{"formula": "CN|Ge2|CH3 at −2.5% strain with 22×10¹² holes per cm²", "xc": "VASP (PBE, rigid bands)", "Stark shift of the gap [meV]": 0, "gate voltage [V]": -5.77, "capacitance-equivalent thickness [nm]": 1.75}
{"formula": "CN|Si6|H with 4.5×10¹² electrons per cm²", "xc": "Our DFT code (LDA, rigid bands)", "Stark shift of the gap [meV]": -71, "gate voltage [V]": -3.56, "capacitance-equivalent thickness [nm]": 2.03}
{"formula": "F|Ge2|F at +3% strain with 15×10¹² electrons per cm²", "xc": "DFT-r2SCAN", "Stark shift of the gap [meV]": -10}
{"formula": "F/Si₂Ge₁/Br slab with a sheet electron concentration of 6×10¹² cm⁻²", "xc": "Our DFT code (LDA, rigid bands)", "Stark shift of the gap [meV]": -94}
{"formula": "Cl–Ge₂Si₂–NC film with a strain of −2% and hole doping of 25×10¹² cm⁻²", "xc": "Quantum ESPRESSO (PBE, charged gate)", "Stark shift of the gap [meV]": 120, "gate voltage [V]": -2.72, "capacitance-equivalent thickness [nm]": 1.48}
{"formula": "H|Ge1Si1|H at +0.3% strain with 6×10¹² holes per cm²", "xc": "DFT-r2SCAN", "Stark shift of the gap [meV]": 21}
{"formula": "Br|Si3|H at −2.5% strain with 19.3×10¹² electrons per cm²", "xc": "DFT-r2SCAN", "Stark shift of the gap [meV]": 27, "gate voltage [V]": 1.62, "capacitance-equivalent thickness [nm]": 1.41}
{"formula": "CH₃-terminated Ge₂ slab with an H-passivated back side at +1.5% strain and a sheet hole concentration of 8.5×10¹² cm⁻²", "xc": "DFT-r2SCAN", "Stark shift of the gap [meV]": 1, "gate voltage [V]": -0.0846, "capacitance-equivalent thickness [nm]": 1.72}
{"formula": "CN/Ge₁Si₁Ge₄/CN under 2% tensile strain with electron doping of 2×10¹³ cm⁻²", "xc": "DFT-r2SCAN", "Stark shift of the gap [meV]": -161}
{"formula": "CCH|Ge1Si1|H at +0.5% strain with 11×10¹² electrons per cm²", "xc": "DFT-r2SCAN", "Stark shift of the gap [meV]": 46}
{"formula": "H|Ge4|H with 4.5×10¹² electrons per cm²", "xc": "DFT-r2SCAN", "Stark shift of the gap [meV]": -35, "gate voltage [V]": 1.23, "capacitance-equivalent thickness [nm]": 2.24}
{"formula": "Br|Si2|Br with 12×10¹² electrons per cm²", "xc": "VASP (PBE, rigid bands)", "Stark shift of the gap [meV]": -8, "capacitance-equivalent thickness [nm]": 1.42}